DFT results

We ran LDA on Ni2PtSi6 [Immm] and found that its crystallographic density Dx is 6.45 g/cm^3, its ΔE vs. competing phases is 13 meV per atom and its total density of states (TDOS) at EF is 0.29 per eV per atom.

We ran HSE06 on monoclinic CuGaW2O8 [P2/c] and found that its theoretical smallest direct gap is 2.04 eV, its bandgap calculated with spin–orbit coupling (SOC) is 1.99 eV, its crystallographic density Dx is 7.87 g/cm^3 and its ΔE vs. competing phases is 53 meV per atom.

When Th3ZrNi4 [Pmm2] is calculated with r2SCAN, the crystallographic density Dx is 10.54 g/cm^3, the ΔE vs. competing phases is 28 meV per atom, the cohesive energy (E_coh) is 5.64 eV atom⁻¹ and the total density of states (TDOS) at EF is 0.71 per eV per atom.

In the lab, NaCrO2 (R-3m) shows a formation enthalpy of -875.3 kJ/mol, or -2.268 eV/atom (298 K). We ran HSE06 on O3-NaCrO2 [R-3m] and found that its formation enthalpy is -2.18 eV atom⁻¹.

When Ti3W2O12 [C2/m] is calculated with r2SCAN+U, the crystallographic density Dx is 5.43 g/cm^3 and the ΔE vs. competing phases is 25 meV per atom.

We ran r2SCAN+rVV10 on tetragonal CuMg2AlTe4 [I-42m] and found that its formation enthalpy is -0.69 eV atom⁻¹.

When a (31-2)-oriented monoclinic Ag3VO4 surface is calculated with r2SCAN, the surface energy per unit area is 0.49 J m-2.

We ran r2SCAN on orthorhombic Zr3Ni2Si3 [Cmcm] and found that its atomic volume is 15.6 Å³/atom.

When Zn3In2F8 [C2/m] is calculated with r2SCAN+rVV10, the atomic volume is 16.5 Å³/atom.

When cubic AgBiS2 [Fd-3m] is calculated with an optimally tuned hybrid (PBE-based, with a spin-orbit correction), the theoretical optimally tuned hybrid-functional separation between the lowest direct gap and the fundamental gap is 0.67 eV.

When monoclinic Zn38PtGeTe40 [Pm] is calculated with r2SCAN+rVV10, the atomic volume is 28.2 Å³/atom.

We ran r2SCAN on orthorhombic HgCrO4 [Cmcm] and found that its formation enthalpy is -1.32 eV atom⁻¹.